Within DFT-HSE06, Zr_Si near the o-Hf0.5Zr0.5O2(100)/a-SiO2 interface (layer: amorphous SiO2, distance from interface 1: 1.1 Å, bonded atoms: 4 O) (remark: one site in one model; one charge is only metastable; this method missed its lab check) is found to have a (0/-1) charge transition level above the VBM of orthorhombic Hf0.5Zr0.5O2 of 5.60 eV, a trap depth ε(0/-1) below the o-Hf0.5Zr0.5O2 CBM of -0.04 eV, a trap energy E_T − E_V for the 0/-1 transition, with respect to the a-SiO2 valence band of 6.14 eV and a trap level (0/-1) below E_C of a-SiO2 of 1.33 eV.